gallium nitride, V$_{\mathrm{Ga}}$-In$_{\mathrm{Ga}}$, charge -3, atom: In with 4 N at 2.03 to 2.16 Å, part of the defect / r2SCAN / Bader charge of In (ground state) 1.53 e
quartz (silica) (space group P3$_2$21, #154), K$_{\mathrm{i}}$-Al$_{\mathrm{Si}}$, charge +1, spin 1/2, about C1 symmetry, nucleus: Al with 4 O at 1.68 to 1.79 Å, part of the defect, 1.79 Å from the atom with the most spin / r2SCAN on HSE06 geometries (remark: HSE06, which gave the structure, may spread the hole too far) / quadrupole coupling eQVzz/h of ²⁷Al 13.1 MHz / net spin on the atom (in its Voronoi cell) -0.012 electrons
4H-silicon carbide (space group P6$_3$mc, #186), Mg$_{\mathrm{Si}}$-Al$_{\mathrm{Si}}$, 4H polytype, charge -1, spin 1, on the hexagonal site of Si and the quasi-cubic site of Si, about Cs symmetry, nucleus: Mg with 4 C at 2.06 to 2.15 Å, part of the defect, 2.13 Å from the atom with the most spin / r2SCAN on HSE06 geometries / quadrupole coupling eQVzz/h of ²⁵Mg -12.8 MHz / net spin on the atom (in its Voronoi cell) 0.106 electrons
InGaZnO4 (R3m) with W on 6.25% of the Ga sites (7.7×10²⁰ cm⁻³), crystal with Ga and Zn in separate layers, periodic array of neutral dopants, at the undoped r2SCAN lattice, site symmetry 3m, no spin-orbit coupling / LAK on r2SCAN geometries (remark: not checked against measurements; another form is close in energy, and other methods may prefer it) / mean energy of the lowest majority-spin W d level in the conduction band (above the valence band edge) 2.24 eV / bottom of the lowest majority-spin W d level in the conduction band (above the valence band edge) 2.24 eV / top of the lowest majority-spin W d level in the conduction band (above the valence band edge) 2.24 eV / filling of the lowest majority-spin W d level in the conduction band 100 % / share on W of the lowest majority-spin W d level in the conduction band 71 %
rs-GaN with 4.17 cation% Sr and 4.17 cation% Ge, zero pressure, one Ga$_{44}$Sr$_2$Ge$_2$N$_{48}$ SQS / r2SCAN (remark: not checked against measurements) / lattice constant a 4.273 Å
amorphous GeSe2, one H2 molecule, at one cell's lowest site, centred 3.24 Å from the nearest atom of the undisturbed glass, closest contact H to Se 3.01 Å / rev-vdW-DF2 on r2SCAN+rVV10 geometries (remark: not checked against measurements; a learned potential made the glass) / solution energy (from the free gas, negative if bound) -0.13 eV
NH$_2$/H-terminated Si(100)-(2×1) (one of each per dimer, all NH$_2$ on the same side of the dimer row), surface N atom (bonded to 2 H and Si, and to Si of the adsorbate; donating an H bond to N; 0.1 Å below the adsorbate-free surface's top heavy atom) beside intact adsorbed SiH2I2, adsorbate coverage of 0.85 per nm² / PBEsol ΔSCF on r2SCAN+rVV10 geometries (remark: its lab check passed, but had no case like this; at best metastable, as a reacted form is lower) / core-level N 1s binding energy (from the vacuum level of the adsorbate-free surface, calibrated to one measured line) 403.19 eV
cubic AlMo$_3$ (space group Pm$\bar{3}$n, #223), Ar diffusing interstitially / PBEsol on rescaled r2SCAN geometries (remark: not checked against measurements) / migration barrier for diffusion in three dimensions (without zero-point energy) 0.43 eV / migration barrier for diffusion in three dimensions (with zero-point energy from r2SCAN) 0.43 eV
aluminum nitride, S$_{\mathrm{N}}$-B$_{\mathrm{Al}}$, charge 0, spin 1/2, about Cs symmetry, nucleus: Al with 4 N at 1.90 to 1.97 Å, 3.24 Å from the atom with the most spin / r2SCAN on HSE06 geometries (remark: this charge is never the stable one) / quadrupole coupling eQVzz/h of ²⁷Al 3.13 MHz / net spin on the atom (in its Voronoi cell) 0.026 electrons
HI* → H* + I* on C$_2$H$_5$-precovered Ru(0001) (5.9 C$_2$H$_5$/nm²), 1.02 nm² surface supercell / rev-vdW-DF2 (remark: the barrier may be too low, as DFT didn't follow the whole path) / I-H distance in the transition state (breaking bond) 1.81 Å / magnitude of the transition state's imaginary frequency (rigid slab) 54 cm-1 / net Bader charge on the adsorbate in the transition state -0.20 e / zero-point correction to the forward barrier -0.05 eV
Si$_3$H$_8$(a) → SiH$_3$SiHSiH$_3$(a) + H(a) on Si-terminated TaSi$_2$(10$\bar{1}$2) predosed to a coverage of 7.9 Br atoms/nm², 1.53 nm² surface supercell / harmonic transition-state theory on optB88-vdW//rev-vdW-DF2 (remark: the same calculation in rev-vdW-DF2 missed its lab check on clean surfaces' barriers; the surface itself rearranges; an adsorbed state may be short-lived; the layer has a lower arrangement that the search missed; the layer rearranges into a higher form than its reference, and a lower one may exist; may include a further rebuilding of the surface; only an estimate, as no saddle converged) / log10 of the backward rate constant in s⁻¹ (300 °C, per site at unit coverages) 3.0
*MoO$_2$Br$_2$ → *MoO$_2$Br + *Br on Mo(321) predosed with boron to 16.2 atoms nm⁻², 1.11 nm² surface supercell / harmonic transition-state theory on RPBE//rev-vdW-DF2 (remark: the search may have missed a lower arrangement of the layer; may be too fast, as any rise to the separated fragments isn't counted) / log10 of the reaction probability per collision from the gas (300 °C) 0.0
clean GaSb(110), etch step (*Sb)2(*SbCl)GaCl → the surface without it + GaCl(g) (GaCl leaving; once the site has reacted with 1 Cl2), surface unit cell of 1.58 nm² / r2SCAN+rVV10 (remark: it's only for a move to another site; the saddle may be that of another motion) / Ga-Sb distance at the transition state (a bond that the reaction breaks, shortest of 3) 2.95 Å / Ga-Sb distance at the transition state (a bond that the reaction breaks, longest of 3) 5.16 Å / lower bound on the transition state's imaginary frequency 95 cm-1
S diffusion along the Ru(0001)/Ti-terminated TiN(111) coincidence interface, 16:13 surface unit cells, twist angle 13.9°, in-plane strain in TiN of 0.3% and 0.3% / r2SCAN (remark: this method missed its lab check; an idealized interface) / activation energy including any defect formation (along [2-1-10]) 3.02 eV / activation energy including any defect formation (along [01-10]) 3.02 eV / activation energy in the easiest direction minus the bulk's 0.03 eV / activation energy in the easiest direction minus the bulk's, plus the segregation energy -1.85 eV
zinc oxide, N$_{\mathrm{O}}$-Ag$_{\mathrm{Zn}}$, charge q = +2, electron spin 1, symmetry ≈ Cs / HSE06 (remark: such values missed their lab check; not corrected for spin contamination) / zero-field splitting D (spin-spin part only) 29679 MHz / size of the zero-field splitting E (spin-spin part only) 418 MHz
a-Ga-Zn-O (cation ratio Ga:Zn = 2:1), O atom (neighbours Ga at 1.80 Å (which has 4 O), Ga at 1.94 Å (5 O), Ga at 1.97 Å (3 O); 2.9 Å from the defect) at an O vacancy with one H 3.0 Å away (charge 0; as H on metal; the missing O was bonded to 2 Ga and 2 Zn; the metals nearest to the vacant site are Ga at 1.9 Å, Zn at 2.1 Å, Ga at 2.1 Å, Zn at 3.2 Å and Ga at 3.2 Å) / r2SCAN (remark: a learned potential made the glass; this form is never the stable one in HSE06) / net s spin on the atom (in its PAW sphere) 0.004 electrons / net p spin on the atom (in its PAW sphere) 0.047 electrons
amorphous Ga-Zn oxide (Ga:Zn = 5:1), O atom (bonded to 3 Ga; 2.96 Å from the defect) at interstitial H (charge -1; as H on metal; nearest metals Ga at 1.5 Å, Ga at 2.7 Å, Ga at 2.8 Å, Ga at 3.2 Å and Zn at 3.4 Å) / HSE06 on r2SCAN geometries (remark: such values missed their lab check; a learned potential made the glass; usually not the lowest form at this charge) / quadrupole coupling C_Q of ¹⁷O 6.43 MHz
OAT transition state for CuI + N$_2$O giving CuOI + N$_2$ in the gas phase, step 2 of 2 along the triplet reaction coordinate / ωB97X-D3(BJ) / N-O distance (bond that the reaction breaks) 1.55 Å / N-O Mayer bond order (bond that the reaction breaks) 0.72 / Cu-O distance (bond that the reaction forms) 1.84 Å / Cu-O Mayer bond order (bond that the reaction forms) 0.78
rutile titanium dioxide (space group P4$_2$/mnm, #136), Fe$_{\mathrm{Ti}}$ center, net magnetization 4 μB (q = 0), 5 μB (q = -1) / r2SCAN (remark: the carrier changes its orbital on the way; depends on the cell's size; the host also self-traps holes; such barriers missed their lab check, and real ones can be far lower) / Marcus capture barrier (hole capture at charge -1) 0.05 eV
excess Zn atom in non-crystalline Na$_2$Si$_2$O$_5$, Fermi level in the centre of the gap / PBEsol on r2SCAN geometries (remark: not checked against measurements; a learned potential made the glass) / most stable charge state 2 e
beta-Ga$_2$O$_3$ (010) (clean surface), Mo atom (bonded to 6 C, and to Ga of the surface) of intact adsorbed Mo(CO)6, adsorbate coverage of 0.73 per nm² / r2SCAN ΔSCF on r2SCAN+rVV10 geometries (remark: its lab check passed, but had no case like this; the surface is metastable, as it has a lower form; its calibration, in a metal, may not carry over; less sure for a transition metal in a compound) / core-level Mo 3d5/2 binding energy (from the vacuum level of the adsorbate-free surface, calibrated to one measured line) 234.93 eV
silicon-doped c-BN (F-43m) (Si on 6.25% of B sites, 5.3×10²¹ Si atoms per cm³), neutral dopants in a periodic supercell, undoped r2SCAN lattice parameters, without SOC / LAK on r2SCAN geometries (remark: not checked against measurements) / band velocity relative to the undoped band's (corrected for the array's band folding, at the Fermi surface) 1.04 / spectral weight kept by the unfolded band (at the Fermi surface) 95 % / share of the band on Si (at the Fermi surface) 14 % / share of the band on the replaced atom before doping (at the Fermi surface) 4.2 %
uncovered W(100) substrate, one impact of a neutral 25 eV He atom, normal incidence, impact parameter 0.55 Å to a topmost W and 1.49 Å to a second W 1.5 Å below the top, T = 0 K / r2SCAN molecular dynamics (remark: one trajectory, not a mean) / kinetic energy of the atoms that stay (at the run's end, after 97 fs) 0.42 eV / gain in potential energy (at the run's end, after 97 fs) 0.84 eV / energy carried off by the damping that stands for the surrounding solid (at the run's end, after 97 fs) 0.02 eV
dissociation of adsorbed SiH$_4$ into SiH$_3$* and H* on the Ru/Si-terminated (110) surface of CsCl-type RuSi at an extra Si precoverage of 14.4 nm⁻², 0.97 nm² surface supercell / harmonic transition-state theory on optB88-vdW//rev-vdW-DF2 (remark: the same calculation in rev-vdW-DF2 missed its lab check on clean surfaces' barriers; the surface itself rearranges) / log10 of the forward rate constant in s⁻¹ (200 °C) 2.2 / log10 of the forward rate constant in s⁻¹ (300 °C) 3.8 / log10 of the forward rate constant in s⁻¹ (400 °C) 4.9 / log10 of the backward rate constant in s⁻¹ (300 °C, per site at unit coverages) 0.0 / log10 of the reaction probability per collision from the gas (300 °C) -7.8
missing O atom with 2 H atoms added, near the boundary of amorphous ZrO$_2$ on amorphous Al$_2$O$_3$, within non-crystalline Al$_2$O$_3$, 0.1 Å from interface no. 1 / TASK (remark: one site in one model; the glass itself may hold the carrier; the same calculation in HSE06 missed its lab check) / transition level above valence band of amorphous ZrO2 (0/-1) 4.28 eV
the aqueous cleavage of the Ge-O bond of Ge(OH)F2-OGe(OH)3 (a cluster model of GeO2) by HF2⁻, 3 further explicit waters, etchant at 1 mol/L, associative path / LC-ωPBE-D3(BJ)/SMD//B3LYP-D4 (remark: this method missed its lab check) / Gibbs energy of the first intermediate relative to the separated reactants (adduct, 25 °C) -10.2 kJ/mol / Gibbs energy of the second transition state relative to the separated reactants (Ge-F forms and H transfer, 25 °C) 7.1 kJ/mol / Gibbs energy of the second intermediate relative to the separated reactants (adduct, 25 °C) -26.5 kJ/mol / Gibbs energy of the third transition state relative to the separated reactants (Ge-O breaks, 25 °C) -6.6 kJ/mol / Gibbs energy of the third intermediate relative to the separated reactants (adduct, 25 °C) -31.9 kJ/mol
the reaction Ru(acac)* → Ru(CH3C(O)CHC(CH2)O)* + H* on Al/Ru-terminated RuAl(110), acac: acetylacetonate / harmonic transition-state theory on rev-vdW-DF2 (remark: this method missed its lab check on barriers) / log10 of the forward rate constant in s⁻¹ (200 °C) 11.1 / log10 of the forward rate constant in s⁻¹ (300 °C) 11.3 / log10 of the forward rate constant in s⁻¹ (400 °C) 11.5 / log10 of the backward rate constant in s⁻¹ (300 °C, per site at unit coverages) 6.6
Ge_Zr in a-Ni$_{50}$Zr$_{50}$, site average / PBEsol on r2SCAN geometries (remark: not checked against measurements; a learned potential made the glass; only 2 sites gave a value) / substitution energy (against bulk Ge and bulk Zr) -0.73 eV
adsorbate-free Co (0001) facet, surface Co atom (bonded to 9 Co, and to Cl and Ta of the adsorbate; 0.1 Å above the adsorbate-free surface's top heavy atom) beside the adsorbed product of the step TaCl5 → TaCl4* + Cl*, adsorbate coverage of 1.19 per nm² / PBEsol ΔSCF on r2SCAN+rVV10 geometries (remark: its lab check passed, but had no case like this; its calibration, in a metal, may not carry over; the product may have lower forms; about the mean of a spin-split line) / core-level Co 2p3/2 binding energy (from the Fermi level, calibrated to one measured line) 778.18 eV
reactant complex of the gas-phase protolysis Cu(iPr-amd) + (CH3)3CNH2 → Cu((CH3)3CNH) + HiPr-amd, singlet; HiPr-amd: N,N'-diisopropylacetamidine, iPr-amd: N,N'-diisopropylacetamidinate / ωB97X-D3(BJ) / Cu-N distance (bond that the reaction breaks) 1.88 Å / Cu-N Mayer bond order (bond that the reaction breaks) 0.78 / H-N distance (bond that the reaction breaks) 1.02 Å / H-N Mayer bond order (bond that the reaction breaks) 0.95 / Cu-N distance (bond that the reaction forms) 1.95 Å / Cu-N Mayer bond order (bond that the reaction forms) 0.53
amorphous phase of Hf$_2$Si$_2$O$_5$N$_2$, one Ar atom, guest stationary in the most stable position of one cell, its centre 2.61 Å from the nearest atom of the empty glass, nearest guest–host pair Ar–O at 2.81 Å / r2SCAN+rVV10 (remark: a learned potential made the glass) / Bader charge of Ar -0.02 e / largest displacement of an atom of the glass 0.22 Å / strain energy of the glass 0.10 eV
clean NiAl(110) surface, ordered monolayer of the thiol C12H26S (R-SH → RS* + ½ H2, R = dodecyl), 1-molecule cell, 4.33 molecules/nm² / rev-vdW-DF2 (remark: this kind of calculation missed its lab check) / monolayer thickness (from the uncoated surface's top atom to the molecules', not counting H) 12.8 Å